First-principles data

PBE predicts that WMoS₆ in Cmmm has a ρ_calc of 3.488 g/cm³, a mean distance to the closest neighbouring atom of 2.318 Å, a cell length a of 9.117 Å, a cell parameter along the b axis of 15.84 Å, a c lattice constant of 9.341 Å and a mean bond length between the S site and its 2 nearest neighbours of 2.349 Å.
PBE+D3(BJ) predicts that ReVS₂Se₂ in P6̄m2 has a ρ_calc of 7.452 g/cm³, a mean distance to the closest neighbouring atom of 2.433 Å, a cell length a of 3.172 Å, a c lattice constant of 11.74 Å and a mean bond length between the Re site and its 6 nearest neighbours of 2.524 Å.
rev-vdW-DF2 predicts that Ge₂Sc₂Te₅ in P3̄m1 (P-3m1 order with 14% unlike pairs) has a ρ_calc of 5.630 g/cm³, a mean distance to the closest neighbouring atom of 2.845 Å, a cell length a of 4.100 Å and a c lattice constant of 35.39 Å.
PBEsol gives CsInSe3 in P21/c a ρ_calc of 4.649 g/cm³, a mean distance to the closest neighbouring atom of 2.720 Å, a cell length a of 7.966 Å, a cell parameter along the b axis of 11.84 Å, a c lattice constant of 7.356 Å and an angle between the a and c axes of the conventional cell of 93.36 deg.
PBEsol predicts that Te in Pm-3m (-1.5% biaxial strain in the (110) plane) has a ρ_calc of 6.866 g/cm³, a mean distance to the closest neighbouring atom of 3.104 Å, a minimum first-shell coordination distance d_min of Te of 3.104 Å, a d_max from Te to its first coordination shell of 3.154 Å and a lattice strain Δd/d_0 of the (110) planes of 1.631 %. In experiments on unstrained Te (A8, P3121), the density is 6.2 g/cm³ (293 K).
rev-vdW-DF2 gives PbTiTe₃ in R3m a ρ_calc of 7.025 g/cm³, a mean distance to the closest neighbouring atom of 2.876 Å, a cell length a of 3.999 Å, a c lattice constant of 32.66 Å and a mean bond length between the Te site and its 3 nearest neighbours of 2.869 Å.
r2SCAN gives BSbO₄ in P3₁21 a ρ_calc of 4.741 g/cm³, a mean distance to the closest neighbouring atom of 1.542 Å, a cell length a of 4.659 Å, a c lattice constant of 10.99 Å and a mean bond length between the Sb site and its 4 nearest neighbours of 1.885 Å.
PBEsol predicts that In₂GaAlSe₆ in Cm has a ρ_calc of 4.811 g/cm³, a mean distance to the closest neighbouring atom of 2.486 Å, a cell length a of 14.35 Å, a cell parameter along the b axis of 3.809 Å, a c lattice constant of 11.82 Å and an angle between the a and c axes of the conventional cell of 121.3 deg.
PBEsol gives Lu₃TaO₇ in C222₁ a ρ_calc of 9.738 g/cm³, a mean distance to the closest neighbouring atom of 2.074 Å, a cell length a of 7.419 Å, a cell parameter along the b axis of 10.30 Å, a c lattice constant of 7.296 Å and a d_avg (Lu site to first-shell neighbours) of 2.284 Å.
PBE predicts that AlB2-type ZrB₂ has a ρ_calc of 6.071 g/cm³, a mean distance to the closest neighbouring atom of 2.070 Å, a cell length a of 3.171 Å, a c lattice constant of 3.545 Å and a mean bond length between the Zr site and its 12 nearest neighbours of 2.548 Å. Experimentally, it has a density of 6.09 g/cm³ (AlB2 type, X-ray density) and a = 3.156, c = 3.537 Å (hexagonal).
PBEsol predicts that HfTiSi₂ in Cmmm has a ρ_calc of 7.521 g/cm³, a mean distance to the closest neighbouring atom of 2.630 Å, a cell length a of 3.742 Å, a cell parameter along the b axis of 4.397 Å, a c lattice constant of 7.582 Å and a mean bond length between the Si site and its 12 nearest neighbours of 2.818 Å.
r2SCAN predicts that ScInN₂ in Cmmm has a ρ_calc of 6.438 g/cm³, a mean distance to the closest neighbouring atom of 2.257 Å, a cell length a of 4.611 Å, a cell parameter along the b axis of 13.72 Å and a c lattice constant of 4.594 Å.